DFT results

* Sc-Cu-Al compound Sc₅Cu₄Al [#123], +4.5% uniaxial strain along [100]: r2SCAN+D3(BJ)-ATM calculated band gap 0.0 eV